Simulation summary

With PBE, we obtain for Cu3Mg3EuBa2 [Amm2] a magnetic moment of 0.81 Bohr magnetons per atom. Calculations on ZnCs2SiTe4 [C222] with r²SCAN yield a magnetic moment of 0.00 Bohr magnetons per atom. With PBEsol, we obtain for SnAuLa [P63mc] a magnetic moment of 0.00 Bohr magnetons per atom. Calculations on VK2F5 [P4/mmm] with r²SCAN+U yield a magnetic moment of 0.00 Bohr magnetons per atom. With r²SCAN+rVV10, we obtain for I3Br2Cl [Cmcm] a magnetic moment of 0.00 Bohr magnetons per atom. Calculations on CoYGeH2 [P63/mmc] with r²SCAN+rVV10 (remark: the magnetic order is undecided) yield a magnetic moment of 0.06 Bohr magnetons per atom. With r²SCAN, we obtain for TlAu2Pd5 [P4/mmm] a magnetic moment of 0.00 Bohr magnetons per atom. Calculations on AgMnF3 [R-3c] with r²SCAN yield a magnetic moment of 0.00 Bohr magnetons per atom. With r²SCAN+U, we obtain for Co4Sb2O7 [R3m] a magnetic moment of 0.00 Bohr magnetons per atom. With r²SCAN+rVV10, we obtain for Mn2NaSbTe [P3m1] a magnetic moment of 0.00 Bohr magnetons per atom. With PBE, we obtain for TiK2TeO6 [Fm-3m] a magnetic moment of 0.00 Bohr magnetons per atom. With r²SCAN, we obtain for Ta4O5 [Cmmm] a magnetic moment of 0.00 Bohr magnetons per atom. Calculations on LaPt2Sn [P63/mmc] with r²SCAN yield a magnetic moment of 0.00 Bohr magnetons per atom. Calculations on Ra2ThO4 [Pbam] with HSE06 yield a magnetic moment of 0.00 Bohr magnetons per atom. With r²SCAN, we obtain for Ni2CdO4 [I41/amd] (remark: the magnetic order is undecided) a magnetic moment of 0.29 Bohr magnetons per atom. With r²SCAN, we obtain for FeVSb2 [P-3m1] a magnetic moment of 0.00 Bohr magnetons per atom. With r²SCAN, we obtain for Mo2GaKO8 [P-3] a magnetic moment of 0.00 Bohr magnetons per atom. With PBEsol, we obtain for MgTi2TaN5 [Cm] a magnetic moment of 0.00 Bohr magnetons per atom. With r²SCAN, we obtain for Mg2SrGe2 [I4/mmm] a magnetic moment of 0.00 Bohr magnetons per atom. Calculations on Mg2SCl2 [P-3m1] with r²SCAN+rVV10 yield a magnetic moment of 0.00 Bohr magnetons per atom. With r²SCAN+U, we obtain for Na3MoO4 [Pmn21] (remark: the magnetic order is undecided) a magnetic moment of 0.12 Bohr magnetons per atom. Calculations on bismuth indate [R-3] with r²SCAN yield a magnetic moment of 0.00 Bohr magnetons per atom. With PBE, we obtain for BaAg2 [Fd-3m] a magnetic moment of 0.00 Bohr magnetons per atom. Calculations on WYB4 [Cmmm] with PBE yield a magnetic moment of 0.00 Bohr magnetons per atom.